## diamond cubic Si (space group Fd-3m), vacancy of Si next to interstitial O, charge +1, spin 1/2, about C2v symmetry, nucleus: Si with 4 Si at 2.35 to 2.37 Å, 3.63 Å from the atom with the most spin, mean of 4 alike
r2SCAN on HSE06 geometries results
site spin magnetisation (Voronoi-cell integration): 0.017 electrons

## MoC (space group P-6m2), Ru on C's site, rich limits set by the pure elements or spontaneous vacancies, ignoring other compounds
r2SCAN meta-GGA results
remark: not checked against measurements; may not be converged with the cell's size
dissolution energy of Ru from bulk Ru (Mo-rich): 6.50 eV
dissolution energy of Ru from bulk Ru (C-rich): 6.92 eV

## monoclinic HfO₂, Ru atom occupying a Hf lattice site, charge 0, spin 1, about C1 symmetry, nucleus: Ru with 6 O at 1.92 to 2.19 Å, part of the defect and with the most spin
PBEsol on HSE06 geometries results
site spin magnetisation (Voronoi-cell integration): 1.427 electrons

## 2nd TS for Si-O cleavage with HF₂⁻(aq) as the etching species and the Si(OH)₃-OSi(OH)₃ cluster standing in for SiO₂, 2 further explicit waters, etchant at 1 mol/L, associative path; at this point: Si-O breaks and H transfer
ωB97M-V/SMD//B3LYP-D4 results
Si-O WBO (bond to leaving group): 0.38
net atomic charge of the silicon centre from intrinsic atomic orbitals: 1.92 e
IAO partial charge of the leaving oxygen atom: -0.94 e

## gaseous SiFI3⁻, doublet, anion of: fluorotriiodosilane
ωB97X-D3(BJ) results
zero-point energy E_ZP: 0.136 eV
ω_min (harmonic): 26 cm-1
harmonic wavenumber of the highest-frequency mode: 820 cm-1

## subsurface O interstitial in CoAl(110) (Al/Co termination), 1.5 O atoms/nm², most stable site 2.15 to 4.3 Å deep
rev-vdW-DF2 results
largest atomic displacement in the host lattice: 0.41 angstrom
host-lattice strain energy: 1.39 eV

## a 6-atom Cu cluster on TiN(111), with a full layer of O in the places of the next N, lowest flat-lying form
r2SCAN+rVV10 results
remark: an idealized termination; the flat form isn't level
minimum intra-cluster Cu-Cu bond length: 2.28 angstrom
minimum distance to surface O atoms: 1.92 angstrom
Σq_Bader over the cluster atoms: 1.70 e
net spin magnetization of the cluster by Hirshfeld partitioning: 0.0 μB
adhesion energy from a single-point free-cluster reference at the supported geometry (positive if bound): 5.23 eV

## gas-phase ligand-exchange reaction Pt(CH₃)₂(CO)₂ + BH₃ → PtH(CH₃)(CO)₂ + BH₂CH₃
transition-state theory with Eckart tunneling on ωB97M-V//ωB97X-D3(BJ) results
remark: not checked against measurements; overstated, as the saddle lies below the reactants
common logarithm of the limiting high-pressure reaction probability per collision at 100 °C: -5.8
common logarithm of the limiting high-pressure reaction probability per collision at 200 °C: -5.6
common logarithm of the limiting high-pressure reaction probability per collision at 300 °C: -5.4
common logarithm of the limiting high-pressure reaction probability per collision at 400 °C: -5.2